Calculated properties

With DFT (r2SCAN), we obtain for an elpasolite-type K₂LiFeF₆(221) slab an E_surf of 0.49 J m⁻².
Calculations on a NiZr(BO₃)₂(101̄4) slab (No. 148) with r2SCAN+U yield an E_surf of 1.03 J m⁻².
With DFT-PBEsol, we obtain for the (0001) surface of Li6Al2Si (P-3m1) an E_surf of 0.66 J m⁻².
Calculations on a Fe₇Co₂(101̄6) slab (No. 164) with DFT (r2SCAN) yield an E_surf of 2.79 J m⁻².
Calculations on a CsHfO₂F(101) slab (No. 123) (another cut) with r2SCAN+rVV10 (remark: may be polar) yield an E_surf of 2.50 J m⁻².
Calculations on a RbScS₂(101̄4) slab (No. 166) with DFT (r2SCAN) yield an E_surf of 0.33 J m⁻².
Calculations on the (11-21) surface of K2HfReO6 (P-6m2) with r2SCAN+rVV10 (remark: may be polar) yield an E_surf of 0.83 J m⁻².
Calculations on a Na₃Zr₄Se₇(102̄) slab (No. 12) with DFT (r2SCAN) yield an E_surf of 0.45 J m⁻².
With DFT-PBEsol, we obtain for a TiW(110) slab (No. 227) an E_surf of 2.56 J m⁻².
Calculations on the (11-20) surface of La2MgSiO6 (R-3) with DFT (r2SCAN) yield an E_surf of 1.29 J m⁻².
Calculations on an orthorhombic perovskite SrNbO₃(100) slab with DFT (r2SCAN) yield an E_surf of 1.44 J m⁻².
With DFT (r2SCAN), we obtain for a HoRuGe(101) slab (No. 62) an E_surf of 1.25 J m⁻².